r2SCAN meta-GGA run on niobium disilicide (NbSi₂) in P6₂22, C40 structure, in tension along [10-10], other stresses relaxed finished: σ_true at 1% tensile strain = 3.30 GPa, σ_true at 2.5% tensile strain = 7.77 GPa, σ_true at 5% tensile strain = 14.0 GPa, σ_true at 7.5% tensile strain = 18.9 GPa, σ_true at 10% tensile strain = 22.5 GPa, σ_true at 12.5% tensile strain = 24.8 GPa
PBE0-D3(BJ) run on gas-phase reaction SiF3(NEt2) → SiF3(NHEt) + C2H4 (remark: not checked against measurements) finished: one-step entropy change on activation at 298 K and 1 bar = 6 J/(mol K)
r2SCAN meta-GGA run on 2H-MoS2 in P63/mmc, W on Mo's site next to a vacancy of S, 2H polytype, at the measured lattice, charge 0 (remark: such values missed their lab check, which had only other elements) finished: Mo 3d binding-energy shift from the defect-free crystal in the initial-state approximation (average of 2 atoms 2.5 Å from the defect center) = -0.04 eV, initial-state S 2p core-level binding-energy shift relative to the perfect crystal (single atom 2.5 Å from the defect center, lower value of the 2 inequivalent sites at that distance) = -0.08 eV, initial-state S 2p core-level binding energy shift relative to the pristine crystal, averaged over 2 atoms at 2.5 Å from the defect center (higher value of 2 inequivalent site types at that distance) = 0.03 eV, S 2p binding-energy shift from the defect-free crystal in the initial-state approximation (average of 2 atoms 3.3 Å from the defect center) = 0.00 eV, S 2p binding-energy shift from the defect-free crystal in the initial-state approximation (average of 2 atoms 3.4 Å from the defect center) = 0.09 eV, Mo 3d binding-energy shift from the defect-free crystal in the initial-state approximation (average of 2 atoms 3.4 Å from the defect center) = 0.01 eV
r2SCAN ΔSCF on r2SCAN+rVV10 geometries run on pristine anatase TiO₂(101), C atom (bonded to 3 H and C; one of 3 alike) of intact adsorbed AlEt3, coverage 0.86 per nm² (remark: its lab check passed, but had no case like this; at best metastable, as a reacted form is lower) finished: BE(C 1s) relative to E_vac of the surface prior to adsorption (single-line experimental calibration) = 289.49 eV
r2SCAN on HSE06 geometries run on HZO (HfZrO₄) in Pc, C-for-O substitution complexed with a La-for-Hf substitution, polar orthorhombic phase, Hf and Zr in alternate (001) planes, charge 0, spin 1/2, on the O site with 2 Hf and 2 Zr at a mean 2.19 Å, about C1 symmetry, nucleus: C with 1 O at 1.40 Å, 2 Zr at 2.15 to 2.59 Å, 1 Hf at 2.17 Å and 1 La at 2.58 Å, part of the defect and with the most spin (remark: this charge is never the stable one; in a test radical the isotropic part was over 25% off the all-electron value) finished: A_iso(¹³C) = 89.2 MHz, dipolar part of the ¹³C hyperfine interaction, (A∥ − A_iso)/2 = 57.2 MHz
r2SCAN+rVV10 run on bare AlAs(110), reaction Zn(C2H5)2(g) → ZnC2H5* + C2H5* (dissociative adsorption; ZnC2H5 goes to the As atom and C2H5 to the Al atom) at two bonded surface atoms (bare Al and bare As), 1.36 nm² cell (remark: this method missed its lab check on barriers; no saddle was found; the barrier from the intact adsorbed state is unknown) finished: energy barrier from the path's initial state = 0.00 eV
r2SCAN+rVV10 run on (Na, B)-codoped w-ZnO with Na on 8.33% and B on 8.33% of cation sites, stress-free, one quasi-random Zn40Na4B4O48 cell (remark: not checked against measurements) finished: piezoelectric coupling coefficient kt^2 = 12.3 %
PBEsol on HSE06 geometries run on cubic yttrium oxide in Ia3̄, vacant Y site complexed with H at an interstitial site, charge -1, spin 1/2, on the Y site with 6 O at a mean 2.28 Å, about C1 symmetry, nucleus: O with 4 Y at 2.28 to 2.35 Å, 2.81 Å from the atom with the most spin (remark: this charge is never the stable one) finished: a_iso(¹⁷O) = -10.2 MHz, uniaxial hyperfine constant b of the oxygen-17 nucleus (A∥ = a + 2b) = -16.9 MHz, site spin magnetisation (Voronoi-cell integration) = 0.110 electrons
r2SCAN on r2SCAN+rVV10 geometries run on bare β-Si₃N₄ (0001) surface, surface Si atom (bonded to 4 N; 0.2 Å below the adsorbate-free surface's top heavy atom) beside reacted CF4 (split into CF2 (on N) and 2 × F (on Si)), coverage 0.67 per nm² (remark: the surface is metastable, as it has a lower form; other products may be lower) finished: Bader charge on Si in the ground state = 3.08 e, Bader charge of Si with the core hole (hole charge included) = 3.00 e
LC-ωPBE-D3(BJ)/SMD//B3LYP-D4 run on the aqueous cleavage of the Si-Si bond of Si(OH)-Si at a corner of a ten-atom cage cut from silicon and capped with H, as on a (111) face (a cluster model of silicon) by NH2O⁻, 3 further explicit waters, etchant at 1 mol/L, associative path (remark: this method missed its lab check) finished: Gibbs free energy barrier at 25 °C (largest rise from the reactants or any preceding minimum) = 60.8 kJ/mol, log10 of the pseudo-first-order Eyring rate constant per bond in s⁻¹ at 25 °C and 1 mol/L etchant = 2.1
r2SCAN+rVV10 run on short-circuited Ru(0001)/HfO₂(100)/Ru(0001) capacitor with a tetragonal (P42/nmc) film, 8 cation planes thick, clamped to the polar phase's lattice, pseudocubic indices, fourfold axis in the plane along the polar phase's long axis, hcp Ru strained to fit the film, abrupt single-domain model (remark: not checked against measurements; the electrode is strained by up to 6.4%; the film's middle turned polar) finished: OOP electric field magnitude in the film = 2.4 MV/cm
HSE06 hybrid DFT run on hafnon (hafnium silicate), La-for-Hf substitution complexed with a vacant O site, charge +2, spin 1/2, about C1 symmetry, nucleus: Si with 4 O at 1.60 to 1.65 Å, 1.65 Å from the atom with the most spin (remark: the defect's images may have set the spin's place; the isotropic part lacks core polarization) finished: smallest-magnitude principal value of the ²⁹Si hyperfine tensor = 24.0 MHz, ²⁹Si principal hyperfine coupling constant (intermediate in magnitude) = 26.2 MHz, largest-magnitude principal value of the ²⁹Si hyperfine tensor = 27.1 MHz
LAK with a full core hole on r2SCAN geometries run on non-crystalline Ga-Zn oxide of metal composition Ga:Zn = 1:2, O atom (neighbours Ga at 1.83 Å (which has 4 O), Ga at 1.83 Å (4 O), Zn at 2.00 Å (5 O)), defect-free, quenched sample 4, 1 eV broadening, energy scale calibrated to ZnO's measured peak (remark: such values missed their lab check; a learned potential made the glass) finished: O K-edge absorption onset at a cross section of 0.25 Mb = 532.63 eV, E_centroid (O K-edge XAS, 528–548 eV) = 538.71 eV, O K-edge XANES peak energy (peak 1 of 3) = 535.9 eV, energy position of oxygen K-edge XANES peak 2 of 3 = 539.8 eV, position of the 3rd of 3 oxygen K-edge X-ray absorption peaks = 542.5 eV
r2SCAN meta-GGA run on silicon (Si) in Fd3̄m, Ta substituting for Si at the 90° Shockley partial, Burgers vector 1/6⟨112⟩, line along ⟨110⟩, glide plane (111), core structure: glide set, with the double-period reconstruction, one defect per 15.4 Å of line (remark: not checked against measurements) finished: (+1/0) transition level above the bulk valence band maximum for the defect at the dislocation core = 0.13 eV, (0/-1) transition level above the bulk valence band maximum for the defect at the dislocation core = 0.51 eV, charge transition level ε(+1/0) in the bulk, relative to the VBM = 0.15 eV, charge transition level ε(0/-1) in the bulk, relative to the VBM = 0.51 eV
r2SCAN+rVV10 run on clean (110) surface of molybdenum, surface Mo atom (bonded to 10 Mo, and to 2 C and Co of the adsorbate; 0.1 Å below the adsorbate-free surface's top heavy atom; one of 2 alike) beside the adsorbed product of the step CCTBA → CO* + C11H10Co2O5* (CCTBA dissociates at its Co-C bond), coverage 0.89 per nm² (remark: the product may have lower forms) finished: shortest Mo-Mo bond distance = 2.59 Å, Mo-Mo bond length (max) = 3.18 Å, shortest surface–adsorbate Mo–C distance = 2.11 Å, largest Mo(surface)–C(adsorbate) bond distance = 2.32 Å, distance from surface Mo to the bonded Co atom of the adsorbate = 2.46 Å
optB88-vdW//rev-vdW-DF2 run on the reaction Ni(acac)2* → Ni(acac)* + acac* on Al/Ni-terminated NiAl(110) precovered with 3.0 C2H5 per nm², 1.64 nm² cell, acac: acetylacetonate (remark: the same calculation in rev-vdW-DF2 missed its lab check on clean surfaces' barriers; the path may rise further; only an estimate, as no saddle converged) finished: forward barrier Ea,fwd, referenced to the adsorbed reactant = 0.37 eV, TS energy vs. gas-phase reactant = -1.97 eV
HISS run on wurtzite ZnO in P63mc, vacancy of Zn next to interstitial H, net spin 2 μB at charge +1 and 1 μB at charge 0 (remark: such values missed their lab check) finished: photon energy of vertical emission on electron capture at charge +1, if radiative = 1.58 eV, optical ionization energy (vertical) for hole detrapping from charge +1 = 1.88 eV
r2SCAN+rVV10 run on α-cristobalite SiO₂(101) with a single-silanol density of 4.9 nm⁻², band of the bend of OH bonded to Al (mixed with the symmetric Al-O stretch of OH bonded to Al; skeletal bend at Al bonded to four O; the higher in wavenumber of 2 such; one mode per cell) at the reacting site before the step Al-O-H* + HfCl4 → Al-O-HfCl3* + HCl (earlier: AlMe3 monomer binds at O-H and loses Me as CH4, then H2O replaces the grafted group's Me with OH, releasing CH4 (twice)), 1.6 nm² cell (remark: such values missed their lab check in r2SCAN+rVV10; less sure, as it couples to atoms that were held) finished: harmonic frequency = 797 1/cm, harmonic wavenumber after deuteration (H → D) = 769 1/cm
CCSD(T)//ωB97X-D3(BJ) run on the gas-phase dissociative electron attachment e⁻ + FeF(CO)3 → Fe(CO)3⁻ + F (remark: not checked against measurements; a large triples correction; a ground state's spin is unsure; spin-contaminated) finished: Eth (thermochemical, 0 K) = 2.71 eV
rev-vdW-DF2 run on bare Pt(111), ordered monolayer of the amine C18H39N (R-NH2 → RNH2*, R = octadecyl), 5 molecules per nm², 1 per cell (remark: this kind of calculation missed its lab check) finished: d_SAM (top uncoated-surface atom to top adsorbate atom, excl. H) = 21.7 Å
HISS run on V_O + 2 N (replacing 2 O beside the vacancy) near the a-InGaZnO₄/a-SiO₂ interface (model no. 2), 6.6 Å into the amorphous InGaZnO4 from interface 1 (remark: one site in one model; the glass itself may hold the carrier; involves a charge at which two N have bonded as N2 or its anion; the defect moves or rebonds away from this site; includes a wider rearrangement of the stack; an unsure charge correction; the same calculation in HSE06 missed its lab check) finished: +6/+2 trap level above the valence band edge of amorphous InGaZnO₄ = 3.06 eV
r2SCAN meta-GGA run on hexagonal gallium nitride, Al-for-Ga substitution complexed with a Zn-for-Ga substitution, charge -1 finished: atoms-in-molecules (AIM) charge of one gallium atom 3.5 Å from the defect's center = 1.61 e, atoms-in-molecules (AIM) charge of one gallium atom 3.6 Å from the defect's center = 1.61 e, atoms-in-molecules (AIM) charge of one gallium atom 4.2 Å from the defect's center = 1.61 e
r2SCAN meta-GGA run on amorphous mixed oxide of indium, gallium and zinc in the atomic proportions 4:1:1, O atom (bonded to 1 In, 1 Ga and 2 Zn; 3.13 Å from the defect) at an O vacancy (charge 0; the missing O was bonded to 2 In, 1 Ga and 1 Zn; nearest metals Zn at 1.7 Å, Ga at 2.0 Å, In at 2.4 Å, In at 2.6 Å and Ga at 3.2 Å) (remark: such values missed their lab check; a learned potential made the glass) finished: ¹⁷O quadrupole coupling constant (C_Q) = 2.57 MHz, electric-field-gradient (EFG) asymmetry η = 0.49
r2SCAN on r2SCAN+rVV10 geometries run on bare, distorted (100) surface of cubic TaN, C atom (bonded to 3 H and C; one of 8 alike) of intact adsorbed Ti(OiPr)4, coverage 0.65 per nm² (remark: the thin slab distorts; the surface is metastable, as it has a lower form; the hole is probably overscreened in this small cell) finished: Bader charge of C with the core hole (hole charge included) = -1.10 e, adsorbate's uptake of Bader electrons in response to core ionisation (overstates the charge transfer) = 0.53